First-principles data

Task: estimate the ωB97X-D3(BJ) result for the gas-phase RhH(CO)3 + N2H4 → RhH(NH2)2(CO)3 oxidative addition transition state (along the singlet reaction coordinate) (remark: spin-contaminated).
Answer: N-N distance (breaking bond) 2.03 Å, N-N Mayer bond order (breaking bond) 0.48, Rh-N distance (shorter forming bond) 2.00 Å, Rh-N Mayer bond order (shorter forming bond) 0.65, Rh-N distance (longer forming bond) 2.39 Å and Rh-N Mayer bond order (longer forming bond) 0.54